With HISS, we obtain for O vacancy with added F near the amorphous Al$_2$O$_3$/amorphous InGaZn$_4$O$_7$ interface (depth in a-InGaZn$_4$O$_7$ = 1.0 Å, relative to interface 1) (remark: one site in one model; shallow levels aren't counted) a stable charge state q for any E$_F$ in the a-InGaZn$_4$O$_7$ gap of 1 e.

Calculations on oxygen vacancy near the a-HfO$_2$/a-InGaZn$_4$O$_7$ interface (d = 1.0 Å from interface 1 into a-HfO$_2$, first shell 2 Hf / 1 Zn) with TASK (remark: one site in one model; shallow levels aren't counted; the defect moves or rebonds away from this site; a lower structure may be missing) yield a stable charge state q for any E$_F$ in the a-InGaZn$_4$O$_7$ gap of 2 e.